Formula	System	Method	Energy relative to the unstrained cell [meV/atom]	Uniaxial stress, positive in tension [GPa]
chalcopyrite MgSiN2	+1.6% strain applied along the [001] axis	DFT (PBE)	0.740	1.449